{"compound": "DyRhIn", "space_group": "P-62m", "method": "PBE", "shear modulus [GPa]": 30.8, "Young's modulus [GPa]": 84}